{"compound": "O at the (21-31) twin boundary in hcp Ru", "system": "1.07 solute atoms per nm²", "method": "r²SCAN", "remark": "this method missed its lab check", "minimum segregation energy over all sites, relative to the most stable bulk Ru site (negative if bound) [eV]": -2.07}